Simulation summary

VMoN2 [No. 194]
functional: DFT-r2SCAN
lightness (L*): 73
redness (a*): 0.00
CIELAB yellow-blue coordinate b*: 4
CIE 1976 a,b chroma: 4

silicon diphosphate [No. 14]
functional: DFT-r2SCAN
mean Bader atomic volume of silicon: 2.5 Å³
mean Bader atomic volume of phosphorus: 2.5 Å³
mean Bader atomic volume of oxygen: 12.4 Å³

YCu3Si2 [C2/m]
functional: DFT-r2SCAN
K_0: 124 GPa

LaSn2S4 [No. 63]
functional: r2SCAN+rVV10
DOS at the Fermi level (SOC included): 0.43 per eV per atom

Tl8Bi [No. 139]
functional: DFT-r2SCAN
N(E_F): 0.44 per eV per atom

Ba5Rh2Ag [No. 140]
functional: DFT-r2SCAN
V_zz at the Rh nucleus: -4.30 ×10²¹ V/m²
electric field gradient asymmetry η at the rhodium nucleus: 0.46
V_zz at the Ag nucleus: -3.13 ×10²¹ V/m²
electric field gradient asymmetry η at the silver nucleus: 0.00

Y2Pt9Al16 [No. 71]
functional: DFT-r2SCAN
optical absorption per unit volume of a small spherical particle in water between 400 and 700 nm: 18 μm²/μm³
optical absorption per unit volume of a small spherical particle in water between 700 and 1350 nm: 5.7 μm²/μm³

Pd12InSb3 [No. 123]
functional: DFT-r2SCAN
real part of the dielectric function at 633 nm: -6.6
imaginary part of the relative permittivity at 633 nm: 34